First-principles data

Calculations on Ca2LaN2 (R-3m) with r²SCAN+rVV10 yield a formation energy from the elements of -1.2 eV per atom.
With r²SCAN+rVV10, we obtain for Mg2Cd2TeS3 (Pmn21) a formation energy from the elements of -1.1 eV per atom.
Calculations on InK3O3 (No. 12) with r2SCAN yield a formation energy from the elements of -1.6 eV per atom.
With r2SCAN, we obtain for Rb3Ca2TaO6 (C2/m) a formation energy from the elements of -2.7 eV per atom.
With r2SCAN, we obtain for RhRu3SrCsAs4 (No. 25) a formation energy from the elements of -0.7 eV per atom.
With r2SCAN, we obtain for Ti2OsPd2 (I4/mmm) a formation energy from the elements of -0.7 eV per atom.
With r2SCAN, we obtain for LiSc7AlN4H7F20 (No. 1) a formation energy from the elements of -3.0 eV per atom.
With r²SCAN+rVV10, we obtain for Zn7MgSe8 (No. 216) a formation energy from the elements of -0.9 eV per atom.
Calculations on Zn15Mg3Ge2F40 (No. 2) with HSE06 yield a formation energy from the elements of -2.6 eV per atom.
Calculations on Sc2ZrC2Bi2 (No. 166) with r²SCAN+D4 yield a formation energy from the elements of -0.7 eV per atom.
Calculations on MgSrSi (No. 62) with r2SCAN yield a formation energy from the elements of -0.5 eV per atom.
Calculations on Hf12PbGe4C6Bi (P-6) with LDA yield a formation energy from the elements of -0.8 eV per atom.
With HSEsol, we obtain for Ca4Mg3Zn8OsC16O48 (No. 148) a formation energy from the elements of -1.8 eV per atom.
With r2SCAN, we obtain for AlW2B2 (No. 65) a formation energy from the elements of -0.3 eV per atom.
With r2SCAN, we obtain for AlCo2Fe4Mn (No. 51) a formation energy from the elements of -0.2 eV per atom.
With r2SCAN, we obtain for Zn3Hf (No. 221) a formation energy from the elements of -0.2 eV per atom.
With r2SCAN, we obtain for CaSiP2 (No. 43) a formation energy from the elements of -0.8 eV per atom.
Calculations on V4Sc10O25 (No. 82) with r²SCAN+U yield a formation energy from the elements of -3.3 eV per atom.
With r2SCAN, we obtain for BiSc3B4O12 (No. 146) a formation energy from the elements of -3.0 eV per atom.
Calculations on TaMgAs2 (No. 194) with r2SCAN yield a formation energy from the elements of -0.6 eV per atom.
Calculations on GaZnCuSi3S3 (No. 12) with r²SCAN+rVV10 yield a formation energy from the elements of -0.5 eV per atom.
Calculations on CuP (No. 61) with r2SCAN yield a formation energy from the elements of -0.1 eV per atom.
With HSE06, we obtain for NaSc7V7O28(ClO4) (Fmm2) a formation energy from the elements of -2.7 eV per atom.
Calculations on Al7Ti12Si17 (No. 38) with PBEsol yield a formation energy from the elements of -0.6 eV per atom.
Calculations on AuCu2O4 (No. 12) with r2SCAN yield a formation energy from the elements of -0.5 eV per atom.
Calculations on GaHoO3 (No. 206) with r2SCAN yield a formation energy from the elements of -3.0 eV per atom.
Calculations on Sc6Rb2Se9 (No. 162) with r2SCAN yield a formation energy from the elements of -1.9 eV per atom.
With r2SCAN, we obtain for Si3O6S (P21) a formation energy from the elements of -2.7 eV per atom.
Calculations on Ti24CsO6N21 (No. 8) with r2SCAN yield a formation energy from the elements of -2.2 eV per atom.
With r2SCAN, we obtain for NiNa4Ge4O6 (No. 216) a formation energy from the elements of -1.4 eV per atom.
With r²SCAN+rVV10, we obtain for Be4ZnSe5 (No. 5) a formation energy from the elements of -0.9 eV per atom.
Calculations on Li2PbGeS3 (R3m) with r2SCAN yield a formation energy from the elements of -0.8 eV per atom.